The recoil ejection of Hf from the surface of monoclinic HfO2(001) after amination, with bridging NH2 (3.8 per nm²) and bridging OH (3.8 per nm²) (kick along the outward normal to the Hf atom, which has 5 Hf-O and 1 Hf-N bonds to the surface and lies 2.15 Å below the highest atom, 1.06 nm² cell at 0 K, one trajectory after a recoil of 12.29 eV, the departing fragment being the kicked atoms with any ligands that hung on them, less any that have broken away) was studied in r2SCAN molecular dynamics (remark: may be off, as the trajectory didn't conserve energy well), where its rise of the departing fragment at 14.8 fs equals 0.52 Å, its rise of the departing fragment at 31.3 fs equals 1.01 Å, its rise of the departing fragment at 50.8 fs equals 1.50 Å, its rise of the departing fragment at 76.3 fs equals 2.02 Å, its rise of the departing fragment at 109.3 fs equals 2.51 Å and its rise of the departing fragment at 154.3 fs equals 3.02 Å.

The recoil ejection of SiF from the surface of β-Si3N4 (0001) face with 6.0 F/nm² plus 6.0 NH/nm² (one trajectory at 0 K in a 1.50 nm² cell, SiF recoiling as a unit along the outward normal with 21.86 eV, with 3 Si-N bonds to the surface and Si 1.28 Å under the highest atom, departing fragment: kicked atoms with clinging ligands, less any broken away) was studied in r2SCAN molecular dynamics, where its rise of the departing fragment at 5.73 fs equals 0.53 Å, its rise of the departing fragment at 11.63 fs equals 1.03 Å, its rise of the departing fragment at 19.05 fs equals 1.56 Å, its rise of the departing fragment at 27.44 fs equals 2.05 Å, its rise of the departing fragment at 37.19 fs equals 2.51 Å and its rise of the departing fragment at 52.19 fs equals 3.04 Å.

The recoil ejection of SiI from the surface of Si(100)-(2×1):H surface (one H per dimer atom) after substitution of I for H at 1.7 sites/nm² (kick along the outward normal to the group SiI as a whole, which has 3 Si-Si bonds to the surface and whose Si lies 2.28 Å below the highest atom, 1.18 nm² cell at 0 K, one trajectory after a recoil of 31.24 eV, the departing fragment being the kicked atoms with any ligands that hung on them, less any that have broken away) was studied in r2SCAN molecular dynamics, where its rise of the departing fragment at 8.52 fs equals 0.53 Å, its rise of the departing fragment at 17.23 fs equals 1.05 Å, its rise of the departing fragment at 26.05 fs equals 1.57 Å, its rise of the departing fragment at 34.98 fs equals 2.07 Å, its rise of the departing fragment at 44.05 fs equals 2.56 Å and its rise of the departing fragment at 53.26 fs equals 3.06 Å.

The recoil ejection of TiO from the surface of clean TiN(100) after substituting O for N at 11.2 nm⁻² (kick along the outward normal to the group TiO as a whole with ligands that it shared with its neighbours, which has 4 Ti-O and 3 O-Ti bonds to the surface and whose Ti lies 0.88 Å below the highest atom, 0.71 nm² cell at 0 K, one trajectory after a recoil of 7.328 eV, the departing fragment being the kicked atoms with any ligands that hung on them, less any that have broken away) was studied in r2SCAN molecular dynamics, where its rise of the departing fragment at 175.71 fs equals 4.24 Å and its rise of the departing fragment at 178.51 fs equals 4.27 Å.

The recoil ejection of ZnF from the surface of reconstructed OH-terminated amorphous InGaZnO4 after addition of HF at 5.2 per nm² (outward-normal kick to the whole ZnF group incl. shared ligands, 3 Zn-O, 1 Zn-F and 1 F-Zn bonds to the surface, Zn 3.80 Å below the highest atom, 1.16 nm² cell, 0 K, one trajectory, 10.98 eV recoil, departing fragment = kicked atoms plus ligands that stayed on them, minus any that broke away) was studied in r2SCAN molecular dynamics (remark: may be off, as the trajectory didn't conserve energy well; a learned potential made the glass), where its rise of the departing fragment at 101.79 fs equals 3.52 Å, its rise of the departing fragment at 124.11 fs equals 4.01 Å, its rise of the departing fragment at 148.11 fs equals 4.51 Å, its rise of the departing fragment at 179.61 fs equals 5.02 Å, its rise of the departing fragment at 212.39 fs equals 5.51 Å and its rise of the departing fragment at 263.39 fs equals 6.01 Å.

The recoil ejection of SiCl2 from the surface of α-quartz SiO2(0001) with 9.7 geminal silanols per nm², 6.3 per nm² of which had OH swapped for Cl (one trajectory at 0 K in a 1.44 nm² cell, SiCl2 recoiling as a unit along the outward normal with 27.9 eV, with 2 Si-O bonds to the surface and Si 3.86 Å under the highest atom, departing fragment: kicked atoms with clinging ligands, less any broken away) was studied in r2SCAN molecular dynamics, where its rise of the departing fragment at 7.34 fs equals 0.53 Å, its rise of the departing fragment at 14.81 fs equals 1.03 Å, its rise of the departing fragment at 22.57 fs equals 1.50 Å, its rise of the departing fragment at 32.3 fs equals 2.02 Å, its rise of the departing fragment at 44.27 fs equals 2.56 Å and its rise of the departing fragment at 54.77 fs equals 3.01 Å.